compound & space group & case & method & IP [eV] \\
\hline
BaZnMnF$_6$ & P312, no. 149 & (10-10) surface, terminated by 2 F over Mn, from the bulk band edges & r²SCAN+U & 5.87 \\